Simulation summary

Task: estimate the r²SCAN result for Ac2Sn2O7 in Fd-3m.
Answer: rate of change of the band gap with pressure 55.2 meV/GPa, calculated change in band gap per unit volumetric strain -9.01 eV, calculated direct band gap deformation potential ∂Eg,dir/∂ln V -9.01 eV and bulk modulus 163 GPa

Task: estimate the r²SCAN result for beta-sodium vanadium trioxide in Pnma.
Answer: rate of change of the band gap with pressure 43.3 meV/GPa, calculated change in band gap per unit volumetric strain -1.19 eV, calculated direct band gap deformation potential ∂Eg,dir/∂ln V -1.10 eV and bulk modulus 27.6 GPa